{"compound": "clean TiN(100) vs. amorphous Si₃N₄ (4.3 NH₂/nm², 4.3 NH/nm²)", "system": "initial uptake of (2,4-dimethylpentadienyl)(ethylcyclopentadienyl)ruthenium after the inhibitor butanal (100 Pa; a layer with a one-molecule gap in each cell wherever it stays), P_prec = 10 Pa", "method": "transition-state theory on rev-vdW-DF2//r²SCAN+rVV10 (no better than guessing on published processes)", "remark": "this method missed its lab check on sticking probabilities; first steps on ideal surfaces, not a film's selectivity; one patch of a glass that a learned potential made; the limits are for a further step that takes 1 s or no time; the slab has a lower form; this approach missed its lab check on selectivity; uptake on Si3N4 may be too low; uptake on TiN(100) may be too low", "lower limit of lg(r_TiN(100)/r_Si₃N₄) at 150 °C": -49.1, "upper end of the estimated range of log10 of the TiN(100)-to-Si₃N₄ uptake rate ratio at 150 °C": -41.8}
{"compound": "RhSi", "space_group": "P213", "system": "off-center N on Si's site", "method": "LAK + defect scattering theory", "remark": "not checked against measurements; only the initial slope, as a whole at.% may add far less", "residual resistivity per atomic percent in the dilute limit [μΩ cm per at.%]": 318}
{"compound": "[In(C₆H₅O₂)(H₂O)₅]2+ cation in aqueous media", "system": "octahedral, singlet, ligand bound by 1 phenolic O, protonated at phenolic O; ligand, in any protonation state: catecholate", "method": "B3LYP-D4/C-PCM with no outer waters", "length of the O–H bond to the most positive H atom [Å]": 0.974, "vibrational zero-point energy [kJ/mol]": 585.9, "coordination number of the In center": 6}
{"compound": "zinc-blende GaAs", "space_group": "F-43m", "system": "Sn on Ga's site next to interstitial H, charge 0, C3v symmetry, local vibrational mode: the highest of 2, mainly a stretch of Sn-H", "method": "DFT-r2SCAN", "remark": "the neighbours' giving way would lower it by roughly 2%", "v = 0 → 1 transition wavenumber in this mode's one-dimensional anharmonic potential [1/cm]": 1403, "first-overtone band position including anharmonicity [1/cm]": 2757, "anharmonic v = 0 → 1 transition wavenumber on deuteration (H → D) [1/cm]": 1005, "anharmonicity-corrected H/D isotopic wavenumber ratio": 1.395, "anharmonic frequency shift relative to the harmonic value [%]": -3.4}
{"compound": "carbon-depositing step CHC* → CH* + C* on the (211) face of iridium", "method": "rev-vdW-DF2", "remark": "not checked against measurements", "Δ_rE for separately adsorbed species [eV]": 0.23}
{"compound": "interstitial C at the asymmetric 53° grain boundary (12 -10 -2 3)/(-4 -6 10 13) in hcp Ru", "system": "site no. 10 of 123 in order of increasing energy from a machine-learning potential, 0.77 solutes per nm²", "method": "PBEsol + Landauer transport", "remark": "the same calculation in r2SCAN missed its lab check on pure metals' clean boundaries; it moved off that site as it relaxed", "Δγ_GB (specific resistance change from the clean GB) [fΩ m²]": -0.005, "specific resistance (resistance × area) [fΩ m²]": 0.783, "mean electron reflection probability, (12 -10 -2 3)-grain side [%]": 51.6, "mean electron reflection probability, (-4 -6 10 13)-grain side [%]": 58.9, "area-normalized Landauer conductance [×10¹⁵ S/m²]": 0.7060}
{"compound": "Ir_i in amorphous Al₂O₃", "system": "total charge +3, E_F halfway between the band edges, sample mean over cells with the metal at each cell's lowest-energy site", "method": "DFT-r2SCAN", "remark": "not checked against measurements; a learned potential made the glass; the glass settled further in some cells", "E_sol vs. bulk Ir [eV]": 6.13, "E_sol vs. isolated Ir atom [eV]": -0.97}
{"compound": "NiAl", "space_group": "Pm3̄m, cubic", "system": "Ti diffusion by exchange with a vacancy, substitutional on the Ni site, paired with V_Ni", "method": "optB86b-vdW on r²SCAN geometries", "remark": "the same calculation in r2SCAN missed its lab check; an upper bound", "diffusion activation energy at constant vacancy concentration [eV]": 2.38}